- LiNiCr(PO4)2 (Cm), temperature: 300: Boltzmann equation in r2SCAN+U (remark: without scattering by spins) mean phonon thermal conductivity κ_ph at 300 K calculated using r2SCAN with a Hubbard U correction 9.60 W/(m·K), lowest directional κ_L at 300 K (r2SCAN+U, phonon BTE) 7.00 W/(m·K), κ_L,max/κ_L,min at 300 K from the r²SCAN+U phonon BTE 1.59
- CsCuO (I4/mmm), temperature: 300: Boltzmann equation in r2SCAN+U mean phonon thermal conductivity κ_ph at 300 K calculated using r2SCAN with a Hubbard U correction 1.21 W/(m·K), lowest directional κ_L at 300 K (r2SCAN+U, phonon BTE) 1.15 W/(m·K), κ_L,max/κ_L,min at 300 K from the r²SCAN+U phonon BTE 1.15, average phonon linewidth-to-frequency ratio at 300 K from the Boltzmann transport equation with r2SCAN+U 4.40 %, relative contribution of phonon coherences to the lattice thermal conductivity at 300 K (BTE, r2SCAN+U) 12.00 %
- MgCo2MnO6 (R3), temperature: 300: Boltzmann equation in r2SCAN+U (remark: without scattering by spins) mean phonon thermal conductivity κ_ph at 300 K calculated using r2SCAN with a Hubbard U correction 34.4 W/(m·K), lowest directional κ_L at 300 K (r2SCAN+U, phonon BTE) 33.76 W/(m·K), κ_L,max/κ_L,min at 300 K from the r²SCAN+U phonon BTE 1.06
- Li2NiSnO4 (P4122), temperature: 300: Boltzmann equation in r2SCAN+U (remark: without scattering by spins) mean phonon thermal conductivity κ_ph at 300 K calculated using r2SCAN with a Hubbard U correction 3.92 W/(m·K), lowest directional κ_L at 300 K (r2SCAN+U, phonon BTE) 3.58 W/(m·K), κ_L,max/κ_L,min at 300 K from the r²SCAN+U phonon BTE 1.29
- YNi4In3O14 (R-3m), temperature: 300: Boltzmann equation in r2SCAN+U mean phonon thermal conductivity κ_ph at 300 K calculated using r2SCAN with a Hubbard U correction 4.82 W/(m·K), lowest directional κ_L at 300 K (r2SCAN+U, phonon BTE) 4.66 W/(m·K), κ_L,max/κ_L,min at 300 K from the r²SCAN+U phonon BTE 1.10, r2SCAN+U average phonon linewidth-to-frequency ratio at 300 K 2.2 %, relative contribution of phonon coherences to the lattice thermal conductivity at 300 K (BTE, r2SCAN+U) 13.36 %
- MnAlAsO6 (P312), temperature: 300: Boltzmann equation in r2SCAN+U (remark: without scattering by spins) mean phonon thermal conductivity κ_ph at 300 K calculated using r2SCAN with a Hubbard U correction 21.4 W/(m·K), lowest directional κ_L at 300 K (r2SCAN+U, phonon BTE) 16.74 W/(m·K), κ_L,max/κ_L,min at 300 K from the r²SCAN+U phonon BTE 1.42
- PbBiMnO4 (P21/c), temperature: 300: Boltzmann equation in r2SCAN+U (remark: without scattering by spins) mean phonon thermal conductivity κ_ph at 300 K calculated using r2SCAN with a Hubbard U correction 1.10 W/(m·K), lowest directional κ_L at 300 K (r2SCAN+U, phonon BTE) 0.81 W/(m·K), κ_L,max/κ_L,min at 300 K from the r²SCAN+U phonon BTE 1.98
- cupric oxide (P42/m), temperature: 300: Boltzmann equation in r2SCAN+U (remark: without scattering by spins) mean phonon thermal conductivity κ_ph at 300 K calculated using r2SCAN with a Hubbard U correction 24.5 W/(m·K), lowest directional κ_L at 300 K (r2SCAN+U, phonon BTE) 23.38 W/(m·K), κ_L,max/κ_L,min at 300 K from the r²SCAN+U phonon BTE 1.07 [observed: CuO (C2/c): thermal conductivity 17.7 W/(m K) (ceramic, 310.9 K)]